First-principles data

r2SCAN+D3(BJ) gives Sc3In3AlGaN8 (P2/m) a formation enthalpy of -0.98 eV atom⁻¹.

r2SCAN gives ScGaAl2N4 (#111) ([001] axis strained uniaxially by -3%) a strain energy E_s of 4.397 meV atom⁻¹ and a stress along the uniaxial loading direction (positive for tension) of -3.650 GPa.

HSE06+D3 predicts that YHBrI (P63mc) has a length of lattice vector a of 3.898 Å, a c lattice constant of 15.09 Å, a calculated density of 4.962 g/cc, a mean nearest-neighbor separation of 2.625 Å, a minimum distance from I to its nearest neighbors of 3.075 Å and a maximum distance from I to its first-shell neighbors of 3.098 Å.

LDA gives HfVGe4 (#12) a formation enthalpy of -0.25 eV atom⁻¹.